First-principles data

According to GAM, a (100) slab of Cd<sub>5</sub>S<sub>2</sub>Te<sub>3</sub> [Imm2, orthorhombic] (slab thickness = 6.6 Å) has an ionization potential (IP) of 5.46 eV. At the HSE level, InCuPd<sub>2</sub> [P3m1, trigonal] shows a D(E) averaged from about 0.2 eV below to about 0.2 eV above E<sub>F</sub> of 0.319 states/eV per atom and an average Fermi velocity of 8.046 10⁵ m/s. At the rev-vdW-DF2 level, the Mg<sub>Au</sub><sup>0</sup> defect in Au<sub>2</sub>Mg<sub>4</sub>Ca [P4<sub>2</sub>/mnm, tetragonal] (supercell size: 28 atoms, reference: pure elements) (remark: doubtful: it includes the strain energy of another functional's geometry) shows an E<sub>f</sub> of 2.20 eV. At the GGA-PBEsol level, Ag<sub>6</sub>RbCsTe<sub>2</sub>S<sub>2</sub> [Cm, monoclinic] shows a m<sub>e</sub>* of 0.50 mₑ. At the WC level, the Nb<sub>Si</sub> defect in Zr<sub>2</sub>Si [I4/mcm, tetragonal] (1 of 8 replaced) shows a D(E) averaged from about 0.4 eV below to about 0.4 eV above E<sub>F</sub> of 0.761 states/eV per atom. At the HSE03 level, CoNbGe [Pnma, orthorhombic] shows a computed band-gap energy of 0.00 eV. At the GGA-PBEsol level, the Ta<sub>K</sub> defect in rhombohedral perovskite NbKO<sub>3</sub> (1 of 7 replaced) shows a substitution energy E<sub>sub</sub> of 2.82 eV. According to r2SCAN+SOC, the V<sub>Zn</sub><sup>0</sup> defect (site 2 of 2) in ZnPd<sub>2</sub>Sr [C2/m, monoclinic] (supercell size: 36 atoms, reference: pure elements) (remark: doubtful: it includes the strain energy of another functional's geometry) has an E<sub>f</sub> of 1.52 eV. According to HSE12, AlAg<sub>4</sub>Cu<sub>4</sub> [Cm, monoclinic] has a computed band-gap energy of 0.00 eV. At the MGGAC level, Al<sub>6</sub>Y [P4/nbm, tetragonal] shows a D(E) averaged from about 0.4 eV below to about 0.4 eV above E<sub>F</sub> of 0.228 states/eV per atom. At the r²SCAN level, MgZnW2O8 [P2] shows an energy of mixing ΔE<sub>mix</sub> (reference states: ZnWO<sub>4</sub> and MgWO<sub>4</sub>, both in space group P2/c) of -0.429 meV atom⁻¹. According to r2SCAN+D3(BJ)+SOC, a (11-20) slab of AgPdLa<sub>2</sub>Ge<sub>2</sub> [P-6m2, hexagonal] (slab thickness = 11.0 Å) has a D(E) averaged from about 0.2 eV below to about 0.2 eV above E<sub>F</sub> of 0.679 states/eV per atom. According to r²SCAN, Hg substituting for Al (5-fold site) in Ca2Au4AgAl3 [C222] (1 in 9) has a D(E) averaged from about 0.4 eV below to about 0.4 eV above E<sub>F</sub> of 0.395 states/eV per atom. At the MS-B86bl level, a (100) slab of NiNaO<sub>2</sub> [Pmmn, orthorhombic] (slab thickness = 8.4 Å) shows a workfunction of 3.92 eV. According to HSE, LaY<sub>3</sub>Sb<sub>3</sub>Bi [Immm, orthorhombic] has a computed band-gap energy of 0.00 eV. According to r2SCAN+D3(BJ)-ATM, a (11-20) slab of SnCuZr [P6<sub>3</sub>mc, hexagonal] (slab thickness = 6.6 Å) has a D(E) averaged from about 0.2 eV below to about 0.2 eV above E<sub>F</sub> of 0.754 states/eV per atom. At the LDA level, the Ge<sub>Ga</sub> defect in GaHf<sub>5</sub>Sb<sub>3</sub> [P6<sub>3</sub>/mcm, hexagonal] (1 of 4 replaced) (remark: doubtful: it includes the strain energy of another functional's geometry) shows a substitution energy E<sub>sub</sub> of -0.25 eV. According to WC, the Au<sub>Mo</sub> defect in layered hexagonal MoMgN<sub>2</sub> (1 of 8 replaced) (remark: doubtful: it includes the strain energy of another functional's geometry) has a substitution energy E<sub>sub</sub> of 9.23 eV. At the OFR2 level, MgMnAu2 [P4/mmm] shows a D(E) averaged from about 0.2 eV below to about 0.2 eV above E<sub>F</sub> of 0.389 states/eV per atom, an average Fermi velocity of 8.111 10⁵ m/s, a spin polarization P close to the Fermi level of -27.00 % and a largest single-site spin moment (m<sub>max</sub>) of 3.975 μ_B. According to GGA-PBEsol, Zr<sub>2</sub>Zn<sub>2</sub>Ag<sub>3</sub>CuSe<sub>8</sub> [C2, monoclinic] has a hole eff. mass (directional harmonic avg.) of 0.922 mₑ, a median photon energy of the optical transitions of 3.456 eV and an energy of mixing ΔE<sub>mix</sub> (reference states: Cu<sub>2</sub>ZnZrSe<sub>4</sub> and Ag<sub>2</sub>ZnZrSe<sub>4</sub>, both in space group Fmm2) of -2.074 meV atom⁻¹. At the HSE level, Si substituting for As (site 1 of 4) in In5AlN2As4 [P3m1] (1 in 12) shows a substitution energy E<sub>sub</sub> of 1.65 eV. According to LC-ωPBE, the Cr<sub>Ti</sub> defect in rhombohedral TiBaO<sub>3</sub> (25% Cr-doped) has a computed energy gap between occupied and unoccupied states of 8.232 eV, a total spin magnetic moment of the cell of 2 μ_B and a largest single-site spin moment (m<sub>max</sub>) of 1.661 μ_B. At the GGA-PBEsol level, Zr<sub>2</sub>Be<sub>17</sub> [R-3m, rhombohedral] shows a D(E) averaged from about 0.4 eV below to about 0.4 eV above E<sub>F</sub> of 0.162 states/eV per atom. According to PBEsol+DMFT, Al<sub>2</sub>Ti [Pmmn, orthorhombic] has a largest long-lived d-shell local moment in the paramagnetic state of 0.180 μ_B, a largest instantaneous d-shell moment m<sub>inst</sub> of 1.663 μ_B and a quasiparticle mass enhancement of 1.142.